DFT results

When a defect pair of magnesium substituting for aluminum and nitrogen substituting for oxygen in α-aluminium oxide in R3̄c, rhombohedral (charge +3, spin 1/2, about C1 symmetry, nucleus: O with 1 N at 1.34 Å and 2 Al at 1.90 to 2.10 Å, 1.34 Å from the atom with the most spin) is calculated with r2SCAN on HSE06 geometries, the quadrupole coupling eQVzz/h of ¹⁷O is -12.5 MHz and the net spin on the atom (in its Voronoi cell) is 0.160 electrons.